First-principles data

compound & symmetry & method & result \\
\hline
Ac$_2$Ni$_2$I & R$\bar{3}$m & GGA-PBEsol & phonon-limited resistivity at 300 K along the best direction 48.94 μΩ cm; ratio of the highest to the lowest resistivity by direction 2.79; phonon-limited resistivity at 77 K by Ziman's formula 12.56 μΩ cm; rise of the phonon-limited resistivity with temperature at 300 K 0.35 % per K; Drude lifetime of the electrons at 300 K 12.9 fs; plasma energy in PBEsol 2.47 eV \\
ThIr$_2$Si$_2$ & I4/mmm & r²SCAN & phonon-limited resistivity at 300 K along the best direction 11.51 μΩ cm; ratio of the highest to the lowest resistivity by direction 2.54; phonon-limited resistivity at 77 K by Ziman's formula in r2SCAN 2.81 μΩ cm; rise of the phonon-limited resistivity with temperature at 300 K in r2SCAN 0.383 % per K; Drude lifetime of the electrons at 300 K in r2SCAN 16.7 fs; plasma energy in r2SCAN 3.89 eV \\
Hf2Ni & I4/mcm & GGA-PBEsol & phonon-limited resistivity at 300 K along the best direction 104.38 μΩ cm; ratio of the highest to the lowest resistivity by direction 1.24; phonon-limited resistivity at 77 K by Ziman's formula 24.19 μΩ cm; rise of the phonon-limited resistivity with temperature at 300 K 0.35 % per K; Drude lifetime of the electrons at 300 K 7.6 fs; plasma energy in PBEsol 2.32 eV \\
NaAu$_4$Zn$_2$ & I4/mmm & GGA-PBEsol & phonon-limited resistivity at 300 K along the best direction 5.97 μΩ cm; ratio of the highest to the lowest resistivity by direction 1.37; phonon-limited resistivity at 77 K by Ziman's formula 1.51 μΩ cm; rise of the phonon-limited resistivity with temperature at 300 K 0.34 % per K; Drude lifetime of the electrons at 300 K 18.5 fs; plasma energy in PBEsol 6.02 eV \\